Computed values

compound; symmetry; case; functional; density of states within about 0.4 eV of the Fermi level [states/eV per atom]
Zr4RuPd; P4/mmm; neutral Ru vacancy, 24-atom cell; MS2; 0.788